Simulation summary

r2SCAN run on Cd2GeSiP4 (I-4) finished: hole polaron mass = 0.39 m_e